DFT results

## polar orthorhombic (Pca21) HfO$_{2}$ with Sn on 25% of the cation sites, stress-free, one quasi-random Hf24Sn8O64 cell, single domain, axis 1 the long one and 3 along the polarization as counted from fluorite
DFT-LDA results
remark: not checked against measurements
elastic tensor component C$_{11}$: 309 GPa
elastic tensor component C$_{22}$: 393 GPa
elastic tensor component C$_{33}$: 378 GPa
elastic tensor component C$_{23}$: 124 GPa
elastic tensor component C$_{13}$: 77 GPa
elastic tensor component C$_{12}$: 127 GPa